DFT results

Q: What does r²SCAN shifted to the HSE06 gap give for Cu₂NpSb₂O₄Se₂ (space group C2/m)?
A: The refractive index at 589 nm at 49° to the c axis is 2.91, the refractive index n along [010] at λ = 589 nm is 3.31 and the n (λ = 589 nm, E at 40° to a) is 3.64.

Task: estimate the r²SCAN+rVV10 shifted to the HSE06 gap result for NiAu₂(NH₃)₂(CN)₄ (space group C2/c).
Answer: refractive index n along [010] at λ = 589 nm 1.89, refractive index n for 589 nm light polarised nearly normal to the b–c plane 2.07 and refractive index at 589 nm at 6° to the c axis 2.80

Q: What does r²SCAN shifted to the HSE06 gap give for RbLiZnS2 (space group I-4m2)?
A: The no(589 nm) is 2.14 and the refractive index n in the crystallographic c direction at λ = 589 nm is 2.08.

Task: estimate the r²SCAN shifted to the HSE06 gap result for AgBiS2 (space group C2/c).
Answer: n (λ = 589 nm, E at 14° to a) 3.67, refractive index n along [010] at λ = 589 nm 3.82 and refractive index at 589 nm at 24° to the c axis 4.29